| formula | symmetry | system | method | relative change in the (001) interplanar spacing [%] |
|---|---|---|---|---|
| tetragonal Cu3Sc3SiSe8 | P-4, #81 | ε_biax = -2.4% in the (001) plane | HSE06 | 3.430 |